Simulation summary

- a-Si$_{44}$N$_{34}$O$_8$H$_{14}$ (mass density 2.745 g cm⁻³): r²SCAN+rVV10 (remark: a learned potential made the glass) E-modulus 181 GPa, mean bond length ⟨d⟩ 1.822 Å, energy of formation ΔE$_f$ -0.909 eV per atom, pressure 2.4 GPa
- amorphous 83SiO$_2$·13.5B$_2$O$_3$·3.5Al$_2$O$_3$: r²SCAN with HSE06's shift (remark: a learned potential made the glass) theoretical optical band gap (Tauc) 7.93 eV, RI at 633 nm 1.467
- a-Ge$_{16}$As$_{37}$Se$_{30}$S$_{17}$: DFT-r2SCAN (remark: a learned potential made the glass) DC dielectric constant 9.40
- a-Si$_{37}$B$_{39}$N$_{24}$ (mass density 2.796 g cm⁻³): r²SCAN+rVV10 (remark: a learned potential made the glass) E-modulus 231 GPa, average coordination number 4.25, mean bond length ⟨d⟩ 1.871 Å, energy of formation ΔE$_f$ -0.205 eV per atom, pressure 5.5 GPa
- amorphous Ge34Se39Te27: r²SCAN with HSE06's shift (remark: a learned potential made the glass; this method failed a lab check: Tauc gap, between like materials) theoretical optical band gap (Tauc) 0.891 eV
- amorphous 37.9La$_2$O$_3$·62.1ZrO$_2$: r²SCAN with HSE06's shift (remark: a learned potential made the glass) theoretical optical band gap (Tauc) 5.17 eV, RI at 633 nm 2.112
- amorphous 76Ta$_2$O$_5$·24Sc$_2$O$_3$: r²SCAN with HSE06's shift (remark: a learned potential made the glass) theoretical optical band gap (Tauc) 4.57 eV, RI at 633 nm 2.144
- amorphous 50SiO$_2$·25CaO·25GeO$_2$: DFT-r2SCAN (remark: a learned potential made the glass) DC dielectric constant 6.99
- a-Si$_{18}$S$_{82}$: DFT-HSE06 (remark: a learned potential made the glass) theoretical E$_g$ (without band tails) 3.53 eV
- a-Ge$_{27}$As$_{13}$Sb$_{20}$Se$_{40}$: r²SCAN with HSE06's shift (remark: a learned potential made the glass) RI at 1550 nm 3.977
- amorphous 76.4TiO$_2$·18.8GeO$_2$·4.7Ta$_2$O$_5$: DFT-r2SCAN (remark: a learned potential made the glass) DC dielectric constant 23.0
- a-Ge$_{34}$As$_{36}$Se$_{30}$: r²SCAN+rVV10 (remark: a learned potential made the glass) dens. 4.752 g/cm³, E-modulus 32.2 GPa, average coordination number 3.05, mean bond length ⟨d⟩ 2.460 Å, energy of formation ΔE$_f$ -0.0297 eV per atom
- a-Ge$_{23}$Te$_{39}$Se$_{38}$: r²SCAN with HSE06's shift (remark: a learned potential made the glass; this method failed a lab check: Tauc gap, between like materials) theoretical optical band gap (Tauc) 1.01 eV
- a-Ge$_{50}$As$_{17}$Te$_9$Se$_{24}$: r²SCAN with HSE06's shift (remark: a learned potential made the glass; this method failed a lab check: Tauc gap, between like materials) theoretical optical band gap (Tauc) 0.544 eV
- amorphous Zr79Si21 oxide: DFT-r2SCAN (remark: a learned potential made the glass) DC dielectric constant 19.2
- amorphous 24.2Al$_2$O$_3$·31.1BaO·24.8ZrO$_2$·19.9SiO$_2$: DFT-r2SCAN (remark: a learned potential made the glass) DC dielectric constant 13.4
- amorphous 76.5SiO$_2$·13.6Al$_2$O$_3$·9.9Y$_2$O$_3$: DFT-r2SCAN (remark: a learned potential made the glass) DC dielectric constant 6.54
- amorphous 23.1Al$_2$O$_3$·39.5HfO$_2$·12.9La$_2$O$_3$·24.5MgO: DFT-r2SCAN (remark: a learned potential made the glass) DC dielectric constant 15.1
- amorphous 80.2In$_2$O$_3$·19.8WO$_3$: DFT-r2SCAN (remark: a learned potential made the glass) DC dielectric constant 16.6
- amorphous Ta33W31Ba19Ti17 oxide: r²SCAN+rVV10 (remark: a learned potential made the glass) dens. 5.982 g/cm³, E-modulus 50.5 GPa, avg. CN of cations 5.81, mean bond length ⟨d⟩ 2.139 Å, energy of formation ΔE$_f$ -2.86 eV per atom
- amorphous 60.2In$_2$O$_3$·30.5SnO$_2$·9.3Al$_2$O$_3$: DFT-r2SCAN (remark: a learned potential made the glass) DC dielectric constant 15.5
- amorphous 84.4ZrO$_2$·15.6La$_2$O$_3$: r²SCAN with HSE06's shift (remark: a learned potential made the glass) theoretical optical band gap (Tauc) 5.12 eV, RI at 633 nm 2.143
- amorphous 40Al$_2$O$_3$·40SiO$_2$·20Ta$_2$O$_5$: DFT-HSE06 (remark: a learned potential made the glass) theoretical bandgap with tail states 4.99 eV
- amorphous 35TiO$_2$·6ZrO$_2$·59TeO$_2$: r²SCAN+rVV10 (remark: a learned potential made the glass) dens. 4.986 g/cm³, E-modulus 60.6 GPa, avg. CN of cations 4.66, mean bond length ⟨d⟩ 1.955 Å, energy of formation ΔE$_f$ -2.01 eV per atom
- amorphous 34.2In$_2$O$_3$·30.9ZnO·17.4SnO$_2$·17.4WO$_3$: r²SCAN with HSE06's shift (remark: a learned potential made the glass) theoretical optical band gap (Tauc) 2.98 eV, RI at 633 nm 2.098
- amorphous 86.4ZrO$_2$·13.6La$_2$O$_3$: r²SCAN+rVV10 (remark: a learned potential made the glass) dens. 5.697 g/cm³, E-modulus 127 GPa, avg. CN of cations 6.63, mean bond length ⟨d⟩ 2.228 Å, energy of formation ΔE$_f$ -3.71 eV per atom
- amorphous 30.1Ta$_2$O$_5$·60.1ZrO$_2$·9.8Y$_2$O$_3$: DFT-r2SCAN (remark: a learned potential made the glass) DC dielectric constant 20.9
- a-Ge$_{46}$As$_{11}$Se$_{31}$S$_{12}$: r²SCAN with HSE06's shift (remark: a learned potential made the glass; this method failed a lab check: Tauc gap, between like materials) theoretical optical band gap (Tauc) 0.888 eV
- amorphous 48.6Ta$_2$O$_5$·34.9La$_2$O$_3$·16.5TiO$_2$: DFT-r2SCAN (remark: a learned potential made the glass) DC dielectric constant 20.5
- amorphous 78HfO$_2$·22La$_2$O$_3$: r²SCAN+rVV10 (remark: a learned potential made the glass) dens. 8.170 g/cm³, E-modulus 118 GPa, avg. CN of cations 6.58, mean bond length ⟨d⟩ 2.257 Å, energy of formation ΔE$_f$ -3.77 eV per atom
- amorphous 65SnO$_2$·30ZnO·5ZrO$_2$: r²SCAN+rVV10 (remark: a learned potential made the glass) dens. 6.260 g/cm³, E-modulus 119 GPa, avg. CN of cations 5.41, mean bond length ⟨d⟩ 2.050 Å, energy of formation ΔE$_f$ -1.81 eV per atom
- a-Ge$_{13}$Sb$_{19}$Te$_{28}$Se$_{40}$: r²SCAN with HSE06's shift (remark: a learned potential made the glass; this method failed a lab check: Tauc gap, between like materials) theoretical optical band gap (Tauc) 1.03 eV